According to r²SCAN, tetragonal Hf8 W1 (space group I4/mmm) (remark: without LO-TO splitting) has a highest zone-center phonon of 150 cm-1. At the WC level, tetragonal As2 Nb1 Si2 Zr1 (space group P4mm) shows a density of states within about 0.2 eV of the Fermi level of 0.262 states/eV per atom. At the rev-vdW-DF2 level, trigonal Al3 B2 In1 N6 (space group P3m1) (at 10 GPa) shows a hole mass (harmonic mean over directions) of 1.005 m_e. At the r²SCAN level, monoclinic O9 Pb3 Sn2 Zr1 (space group Cm) shows a mean distance from the Sn site to its first shell of neighbours of 2.063 Å. According to HISS, orthorhombic Ga1 Gd4 Hg2 Pt1 (space group Pmmm) (-2.25% uniaxial strain along [010], other dimensions held) has a magnetic moment of 3.66 μB/atom. At the HSE06 level, Nb2WTiO8 (space group Cmmm) shows a formation energy of -2.52 eV/atom. At the vdW-DF2 level, monoclinic As2 O8 Pb1 Ti1 (space group C2/m) (+1.5% biaxial strain in the (010) plane) (remark: doubtful) shows a hole mass (harmonic mean over directions) of 2.374 m_e. According to LDA, tetragonal Pd6 Sb1 Te2 (space group I4mm) has a density of states within about 0.2 eV of the Fermi level of 0.565 states/eV per atom. At the HSE06 level, hexagonal Al3 Cu1 Ni1 Pd1 Y3 (space group P-6) shows a calculated band gap of 0.00 eV. According to MACE-MPA-0 (machine-learned potential), rhombohedral C5 Nb2 Ta2 V1 (space group R3m) (remark: without LO-TO splitting) has a highest zone-center phonon of 671 cm-1. At the PET-OMat-S (machine-learned potential) level, monoclinic Ag1 As3 Pb2 (space group Cc) shows a shear modulus (Hill average) of 10.39 GPa, a Young's modulus (Hill average) of 28.75 GPa, a Poisson's ratio (Hill average) of 0.384, a longitudinal speed of sound in a polycrystal of 2.874 km/s, a transverse speed of sound in a polycrystal of 1.247 km/s and an elastic Debye temperature of 133.6 K. At the AM05 level, ZrNi4S4 (space group I-42m) shows a volume of 16.2 Å³/atom.